Computed values

We ran ωB97M-V//ωB97X-D3(BJ) on gaseous PClBr2 (name: dibromochlorophosphine) and found that its P 3p contribution to the orbital occupied by the extra electron at the optimized anion geometry is 64 %, its Br 4p contribution to the orbital occupied by the extra electron at the optimized anion geometry is 24 %, its Cl 3p contribution to the orbital occupied by the extra electron at the optimized anion geometry is 9 % and its RMS orbital radius of the additional electron in the relaxed negative ion is 2.0 Å.
When gaseous PH(NMe2) (name: (dimethylamido)hydridophosphorus) is calculated with ωB97M-V//ωB97X-D3(BJ), the P 3p contribution to the orbital occupied by the extra electron at the optimized anion geometry is 95 % and the RMS orbital radius of the additional electron in the relaxed negative ion is 1.8 Å.
When gaseous PHBr2 (name: dibromophosphine) is calculated with ωB97M-V//ωB97X-D3(BJ), the P 3p contribution to the orbital occupied by the extra electron at the optimized anion geometry is 71 %, the Br 4p contribution to the orbital occupied by the extra electron at the optimized anion geometry is 27 % and the RMS orbital radius of the additional electron in the relaxed negative ion is 1.9 Å.
When gaseous P(NMe2)2 (name: bis(dimethylamido)phosphorus) is calculated with ωB97M-V//ωB97X-D3(BJ), the P 3p contribution to the orbital occupied by the extra electron at the optimized anion geometry is 92 % and the RMS orbital radius of the additional electron in the relaxed negative ion is 1.8 Å.
We ran ωB97M-V//ωB97X-D3(BJ) on gaseous PH (name: phosphorus monohydride) and found that its P 3p contribution to the orbital occupied by the extra electron at the optimized anion geometry is 98 % and its RMS orbital radius of the additional electron in the relaxed negative ion is 1.8 Å.
We ran ωB97M-V//ωB97X-D3(BJ) on gaseous PHEt (name: ethylhydridophosphorus) and found that its P 3p contribution to the orbital occupied by the extra electron at the optimized anion geometry is 93 % and its RMS orbital radius of the additional electron in the relaxed negative ion is 1.8 Å.
We ran ωB97M-V//ωB97X-D3(BJ) on gaseous P(SiH3) (name: (silyl)phosphorus) and found that its P 3p contribution to the orbital occupied by the extra electron at the optimized anion geometry is 88 %, its H 1s contribution to the orbital occupied by the extra electron at the optimized anion geometry is 8 % and its RMS orbital radius of the additional electron in the relaxed negative ion is 1.8 Å.
We ran ωB97M-V//ωB97X-D3(BJ) on gaseous PS (name: phosphorus monosulfide) and found that its P 3p contribution to the orbital occupied by the extra electron at the optimized anion geometry is 63 %, its S 3p contribution to the orbital occupied by the extra electron at the optimized anion geometry is 35 % and its RMS orbital radius of the additional electron in the relaxed negative ion is 1.9 Å.
We ran ωB97M-V//ωB97X-D3(BJ) on gaseous CuCp(PF3) (name: (cyclopentadienyl)(trifluorophosphine)copper) and found that its P 3p contribution to the orbital occupied by the extra electron at the optimized anion geometry is 60 %, its F 2p contribution to the orbital occupied by the extra electron at the optimized anion geometry is 21 %, its P 3s contribution to the orbital occupied by the extra electron at the optimized anion geometry is 4 %, its Cu 3d contribution to the orbital occupied by the extra electron at the optimized anion geometry is 4 %, its portion of the geometry-optimised anion's extra-electron orbital falling outside the shells occupied in the free atoms is 4 % and its RMS orbital radius of the additional electron in the relaxed negative ion is 1.8 Å.
When gaseous P2H4 (name: diphosphane) is calculated with ωB97M-V//ωB97X-D3(BJ) (remark: the ion is at best metastable), the P 3p contribution to the orbital occupied by the extra electron at the optimized anion geometry is 92 %, the portion of the geometry-optimised anion's extra-electron orbital falling outside the shells occupied in the free atoms is 5 % and the RMS orbital radius of the additional electron in the relaxed negative ion is 2.6 Å.
When gaseous PFBr (name: bromofluorophosphorus) is calculated with ωB97M-V//ωB97X-D3(BJ), the P 3p contribution to the orbital occupied by the extra electron at the optimized anion geometry is 85 %, the Br 4p contribution to the orbital occupied by the extra electron at the optimized anion geometry is 7 %, the F 2p contribution to the orbital occupied by the extra electron at the optimized anion geometry is 6 % and the RMS orbital radius of the additional electron in the relaxed negative ion is 1.7 Å.
When gaseous PH(NH2) (name: amidohydridophosphorus) is calculated with ωB97M-V//ωB97X-D3(BJ), the P 3p contribution to the orbital occupied by the extra electron at the optimized anion geometry is 96 % and the RMS orbital radius of the additional electron in the relaxed negative ion is 1.7 Å.